Compound	Space group	System	Method	Remark	CQ(⁴⁵Sc) [MHz]
wurtzite GaN	No. 186	complex of scandium replacing gallium and manganese replacing gallium, charge +2, spin 1, about Cs symmetry, nucleus: Sc with 4 N at 2.04 to 2.14 Å, part of the defect, 3.18 Å from the atom with the most spin	PBEsol on HSE06 geometries	not checked against measurements	-10.9
polar orthorhombic HfO2	No. 29	complex of hydrogen in an interstitial position and scandium replacing hafnium, charge -1, spin 1/2, about C1 symmetry, nucleus: Sc with 7 O at 2.11 to 2.31 Å and 1 H at 2.39 Å, part of the defect, 2.39 Å from the atom with the most spin	DD-PBE0 on HSE06 geometries	not checked against measurements; this charge is never the stable one; the electron may be partly the host's own	-9.97